First-principles data

When V2CP MAX phase (P63/mmc) is calculated with r²SCAN+rVV10, the formation energy per atom is -0.81 eV atom⁻¹.

When CsFeF₄ (cesium iron fluoride) (P4/mmm) is calculated with r2SCAN, the formation energy per atom is -2.83 eV atom⁻¹.

When LaPd₂P₂ (lanthanum palladium phosphide) (I4/mmm) is calculated with r2SCAN, the formation energy per atom is -1.09 eV atom⁻¹.

We ran r2SCAN on intermetallic LiBaPd (P6₃/mmc) and found that its formation energy per atom is -0.36 eV atom⁻¹.

When CdZnSeS (R3m) is calculated with r²SCAN+rVV10, the formation energy per atom is -0.81 eV atom⁻¹.

We ran r²SCAN+rVV10 on intermetallic Ba₂Zn (I4/mmm) and found that its formation energy per atom is -0.14 eV atom⁻¹.

When Cu₂HfBr₆ (copper hafnium bromide) (R3̄) is calculated with r²SCAN+D4, the formation energy per atom is -1.00 eV atom⁻¹.

We ran r²SCAN+U on MnV₂O₇ (manganese vanadium oxide) (C2/m) and found that its formation energy per atom is -2.07 eV atom⁻¹.

When zinc(II) oxide (R3m) is calculated with HSE06, the formation energy per atom is -1.54 eV atom⁻¹. Experimentally, ZnO (zincite, P63mc) has a formation enthalpy of -348.3 kJ/mol (298 K).

We ran r2SCAN on BaSnI (R-3m) and found that its formation energy per atom is -1.33 eV atom⁻¹.

When PbFCl-type NdSF is calculated with r2SCAN, the formation energy per atom is -3.36 eV atom⁻¹.

We ran r²SCAN+rVV10 on LiBiCr₂O₈ (lithium bismuth chromium oxide) (R3) and found that its formation energy per atom is -1.80 eV atom⁻¹.

When intermetallic PrCo₂In (Pmma) is calculated with r2SCAN, the formation energy per atom is -0.23 eV atom⁻¹.

When NaSi2N3 (Cmc21) is calculated with r2SCAN, the formation energy per atom is -1.22 eV atom⁻¹.

We ran r²SCAN+rVV10 on intermetallic Ac₂RuIn (Pmmn) (no spin) and found that its formation energy per atom is -0.32 eV atom⁻¹.

When intermetallic SmGa₂Al₂ (I4/mmm) is calculated with r2SCAN, the formation energy per atom is -0.49 eV atom⁻¹.